Computed values

compound, space group, functional, remark, highest zone-center phonon frequency [cm⁻¹]
TiMoCN, "P3m1, #156", PET-MAD-S 1.6 (machine-learned potential), without LO-TO splitting, 686
InAlPAs, "Pmm2, #25", DFT-PBEsol, without LO-TO splitting, 399